DFT results

## Ru₆NiCo (Cmmm), using the CoNiCu₆ cell parameters
HSE06 results
net magnetic moment μ: 1.0 μB per atom

## Au₂V (Cmcm), -4.5% uniaxial deformation along [100]
PBEsol results
density of states N(E) averaged over approximately EF ± 0.4 eV: 0.916 states/eV per atom
largest single-site spin moment (m_max): 1.792 Bohr magnetons
E_strain: 22.15 meV atom⁻¹
σ (uniaxial, tension positive): -11.74 GPa